[HSE06+D3] Mg3PN (R-3): theoretical least direct gap = 2.28 eV, density = 2.58 g/cm³, energy above competing phases = 172 meV/atom